{"compound": "Au4Ga3GeSr2", "space_group": "P-4m2, #115", "method": "r2SCAN", "hyperbolic bandwidth [eV]": 0.00, "average interband dielectric loss factor ε″ over the 800–2500 nm band": 43}
{"compound": "GaIn2Ru2", "space_group": "P4/mbm, #127", "method": "r2SCAN", "lightness in the CIE L*a*b* color space": 71, "CIE a*": -3, "yellowness (b*)": 8, "CIELAB chroma": 8}
{"compound": "Ca3Ga4Pd2", "space_group": "C2/m, #12", "method": "r2SCAN", "real dielectric function ε_1(633 nm)": -7.7, "imaginary dielectric function ε_2(633 nm)": 16}
{"compound": "AlPd2Sr2", "space_group": "Fdd2, #43", "method": "r2SCAN", "stiffness matrix element C44 [GPa]": 23.1, "stiffness matrix element C55 [GPa]": 23.7, "stiffness matrix element C66 [GPa]": 32.7}
{"compound": "Ba2Cu2HgO6Sr", "space_group": "P4/mmm, #123", "method": "r2SCAN shifted to the HSE06 gap", "calculated energy difference ΔE (absorption onset minus band gap) [eV]": 0.96, "absorption threshold for vertical transitions at α = 10 μm⁻¹ [eV]": 2.63, "direct absorption coefficient at 589 nm [per μm]": 0.00, "η_max of an ideal 0.5 μm thick solar cell (direct transitions only) [%]": 6.0}
{"compound": "Cl8Cu2NaZr", "space_group": "P-1, #2", "method": "r2SCAN+U+rVV10", "VBM offset between the two spin channels [eV]": 0.73, "E_CBM(opposite spin) − E_CBM [eV]": 2.24}
{"compound": "AlF3", "space_group": "Cmmm, #65", "method": "r2SCAN", "K/μ": 1.82, "longitudinal wave speed c_L [km/s]": 7.42, "shear sound velocity [km/s]": 4.18, "average speed of sound [km/s]": 4.65, "characteristic Debye temperature Θ [K]": 598, "minimum lattice thermal conductivity [W/m-K]": 1.6}
{"compound": "NaCrGeSe3", "space_group": "P21/m", "method": "r2SCAN+rVV10", "CB effective mass m_n* within the layers [m_e]": 1.0, "electron density-of-states effective mass [m_e]": 1.9, "N_c at room temperature [cm^-3]": 6.5e+19, "separation between the lowest conduction band and the next one of the same spin [eV]": 0.08, "spin splitting between the conduction band edges [eV]": 0.59, "effective mass of holes [m_e]": 0.73}